With DFT-HSE06, we obtain for Sc on Mo's site in free-standing monolayer 2H-MoSe2 (remark: the spin is unsure; may be a broken-symmetry spin state; such sites, shapes and spins missed their lab check) a net spin moment (charge +1) of 0.0 μB.
With DFT-HSE06, we obtain for interstitial B in InGaZnO4 in P2/m (with its cations ordered, in the lowest form on its migration path) (remark: a rival form or path lies close; not checked against measurements) a lowest principal value of the elastic dipole (positive if it expands the crystal) (charge +3, Fermi level at the valence band top) of 5.2 eV, a middle principal value of the elastic dipole (positive if it expands the crystal) (charge +3, Fermi level at the valence band top) of 12.9 eV and a highest principal value of the elastic dipole (positive if it expands the crystal) (charge +3, Fermi level at the valence band top) of 33.4 eV.
With RPBE, we obtain for Cl at the coherent interface of Ir(111) with Ru(0001) (one solute atom per 0.77 nm², matched at 1:1 surface cells, rotated by 0°, Ru strained by 0.5% and 0.5%) (remark: the same calculation in r2SCAN missed its lab check; an idealized interface, with no sites tried inside the Ru; the conductor would break within itself first) a Rice-Wang change in the work of separation per solute atom (negative if embrittling) (solute on the Ir fracture surface) of -5.26 eV.
With HISS, we obtain for a Si dangling bond (backed by three O) with added H near the interface of nitrided SiO2 on Si(001) (within non-crystalline SiO2, 5.9 Å from interface no. 1) (remark: one site in one model; a lower structure may be missing; the same calculation in HSE06 missed its lab check) a passivation reaction energy (negative if exothermic) exchanging atoms with H2 molecules (Fermi level at mid-gap of Si) of -1.93 eV.